{"formula": "Ni2In-type CaF2", "sg": "P63/mmc", "xc": "r2SCAN+D4", "total energy relative to the CaF₂-type structure [meV atom⁻¹]": 187.8}
{"formula": "BaF2", "sg": "P-62m", "xc": "LDA", "remark": "doubtful: it includes the strain energy of another functional's geometry", "total energy relative to the CaF₂-type structure [meV atom⁻¹]": 21.60}